DFT results

| crystal | space group | case | functional | remark | result |
|---|---|---|---|---|---|
| clean (110) facet of W | - | reaction ZrCp(NMe2)3 → Zr(C5H5)(NMe2)2* + NMe2* (ZrCp(NMe2)3 = (cyclopentadienyl)tris(dimethylamido)zirconium), surface cell area 1.13 nm² | r2SCAN+rVV10 | crowded by its periodic images | d_TS(Zr–N) of the bond cleaved in the reaction 2.83 Å; lower limit on the imaginary-mode wavenumber at the TS 123 cm⁻¹ |
| the gas-phase dissociative ionization e⁻ + AlH2(NEt2) → AlH2⁺ + NEt2 + 2 e⁻ | - | - | ωB97M-V//ωB97X-D3(BJ) | not checked against measurements | thermochemical onset at 0 K 11.02 eV |
| clean m-HfO2(-111) | - | C atom (in C5HF6O2; bonded to 3 F and C; C-F 1.32 to 1.38 Å, C-C 1.53 Å) of reacted hexafluoroacetylacetone (enol) (split into C5HF6O2 (on Hf) and H (on O)), θ = 0.76 nm⁻² | HSE06 ΔSCF on r2SCAN+rVV10 geometries | its lab check passed, but had no case like this; other products may be lower; less sure, as electrons probably drifted into a level that the hole pulls down | C 1s core-electron binding energy (CEBE) from the adsorbate-free substrate's vacuum level on a scale anchored to one measured line 298.47 eV |
| NH3 adsorbed on Mo(110) precovered with 2.7 CH2CHCH2 per nm² | - | 1.12 nm² cell | rev-vdW-DF2 | this method missed its lab check on clean surfaces | E_ad (negative = bound) -0.85 eV; ΔΔE_ads vs. clean surface (positive = weaker binding) 0.27 eV |
| Ruddlesden-Popper Sr2TiO4 with 2 Al for Ti and 1 O vacancy in 4 formula units | - | lowest arrangement found, stress-free, space group Cmmm, the ideal Ruddlesden-Popper cell's axes a ≤ b | PBEsol on r2SCAN+rVV10 geometries | not checked against measurements | avg. Ti Born effective charge (BEC, aa component) 7.10 e; average Z*_bb(Ti) 7.09 e; mean Z*_cc(Ti) 4.58 e; avg. O Born effective charge (BEC, aa component) -2.61 e; average Z*_bb(O) -2.53 e; mean Z*_cc(O) -2.40 e |
| the reaction Me-amd* + HCOOH* → HMe-amd* + HCOO* on Rh(111) | - | HMe-amd: N,N'-dimethylacetamidine, Me-amd: N,N'-dimethylacetamidinate | rev-vdW-DF2 | this method missed its lab check | barrier height from the separately adsorbed reactants 0.29 eV |
| wurtzite ZnO | P63mc | Ti on Zn's site | DD-RSH-CAM | less sure for a partly filled d or f shell; the host's gap may be too wide; this method missed its lab check | E(2+/+) - E_VBM 3.56 eV; E_CBM - E(2+/+) 0.38 eV |
| bilayer of WSSe (S-W-Se from the bottom) on WSe2 sliding from AbA BcB to AbA CaC stacking | - | site order bottom to top, uppercase = anion, coherently strained layers | optB86b-vdW | not checked against measurements | in-plane lattice parameter a 3.262 Å; change in electrostatic potential difference across the slab (vacuum above minus vacuum below) 121.5 mV; switchable P_2D (half the absolute change in vertical dipole per area) 0.538 pC/m |
| undoped tetragonal ZrO2 (P42/nmc) with charge-uncompensated vacancies on 1.56% of O sites | - | Zr32O63 cell at its equilibrium lattice parameters | r2SCAN+rVV10 | not checked against measurements | tr(ε_∞)/3 5.31 |
| a single Mo adatom on one layer of pseudomorphic Co on Cu(111) | - | - | GGA-PBEsol | the same calculation in r2SCAN+rVV10 missed its lab check on metal adatoms; the added element's arrangement is assumed | atomic adsorption energy with respect to the isolated atom (negative means binding) -5.833 eV |
| diamond cubic Si | - | Au–Sb defect pair (Au_Si–Sb_Si), spin magnetic moments of 1 and 2 μB in charge states +1 and 0, respectively | HISS | the spin is unsure; such values missed their lab check | luminescence band width at 0 K for capture of an electron by the defect with charge +1 0.12 eV |
| hydroxylated α-Al2O3(0001), with 15.3 bridging OH per nm² | - | C atom (in C3H9Si; bonded to 3 H and Si; one of 3 alike) of the adsorbed product of the step O-H* + SiMe3Cl → O-SiMe3* + HCl, coverage 0.73 per nm² | HSE06 ΔSCF on r2SCAN+rVV10 geometries | not checked against measurements; the product may have lower forms | C 1s binding energy shift relative to C bonded to 3 H and one Si in gas-phase SiMe3Cl -1.79 eV |